Zr2Ti2NbN5 [#160], neutral zirconium vacancy defect (Vac_Zr) (site 2 of 2), 40 atoms per supercell
functional: PBEsol
remark: doubtful: the cells may differ in a second way, such as a distortion that only some of them made, so their differences needn't come from the stated change
density of states within about 0.4 eV of the Fermi level: 0.351 states/eV per atom

BaSrBi2Cu2S6 [#38]
functional: PBEsol
formation energy: -0.96 eV per atom

PbClBr [#62], bismuth at the lead position (Bi_Pb), substitution level 1/8
functional: PBEsol
remark: doubtful: it relaxed to a cell whose proportions differ from the given one's by over 8%
net spin moment of the cell: 1 μB
largest spin moment on one atom: 0.356 μB

Cd2Hg2ZnSe5 [#8]
functional: MACE-MPA-0 (machine-learned potential)
shear modulus (Hill average): 14.34 GPa
Young's modulus (Hill average): 38.60 GPa
highest zone-centre vibration of the computed cell: 188.2 cm⁻¹
Poisson's ratio (Hill average): 0.346
longitudinal speed of sound in a polycrystal: 3.135 km/s
transverse speed of sound in a polycrystal: 1.521 km/s

Ba2PtPd (010) surface [#11], 4.6 Å thick film
functional: LDA
remark: doubtful: it includes the strain energy of another functional's geometry
surface energy: 0.60 J/m²

MgInSnBi (110) surface [#99], 12.2 Å thick film
functional: r²SCAN
remark: doubtful: the cells may differ in a second way, such as a distortion that only some of them made, so their differences needn't come from the stated change
surface energy: 0.36 J/m²

Cs2K2CdAsP [#160]
functional: PBEsol
electron effective mass: 0.28 electron masses

Ti8C3N2 [C2/m]
functional: LDA
density of states within about 0.4 eV of the Fermi level: 0.482 states/eV per atom

Nb3B2 [#127]
functional: BLYP
density of states within about 0.4 eV of the Fermi level: 0.324 states/eV per atom

Ba2Pt5Si [#107]
functional: SOGGA
density of states within about 0.4 eV of the Fermi level: 0.371 states/eV per atom

LiCaAs, thin (001)-oriented layer, approximately 8 Å thick, with Ba on the outermost Ca sites
functional: LDA
ionization energy: 2.07 eV

Y3ScAl4 (110) surface [#123], 7.4 Å thick film
functional: AM05
density of states within about 0.2 eV of the Fermi level: 1.033 states/eV per atom